Simulation summary

r2SCAN run on SrYTiN₃ (No. 15) finished: formation energy from the elements = -1.64 eV per atom